Simulation summary

orthorhombic KGaSe$_2$O$_6$ (Pnma, no. 62)
functional: r2SCAN
average self-force constant of K: 34 N/m
average self-force constant of Ga: 246 N/m
average self-force constant of Se: 566 N/m
average self-force constant of O: 237 N/m

tetragonal Mn$_2$AgGeTe$_4$ (I$\bar{4}$2m, no. 121)
functional: r2SCAN+rVV10
average self-force constant of Ag: 50 N/m
average self-force constant of Mn: 88 N/m
average self-force constant of Ge: 116 N/m
average self-force constant of Te: 94 N/m

monoclinic LuYO$_4$ (Cm, no. 8)
functional: r2SCAN
average self-force constant of Lu: 252 N/m
average self-force constant of Y: 261 N/m
average self-force constant of O: 201 N/m

rhombohedral Zr$_3$CrS$_8$ (R$\bar{3}$m, no. 166)
functional: r2SCAN+rVV10
average self-force constant of Cr: 122 N/m
average self-force constant of Zr: 156 N/m
average self-force constant of S: 121 N/m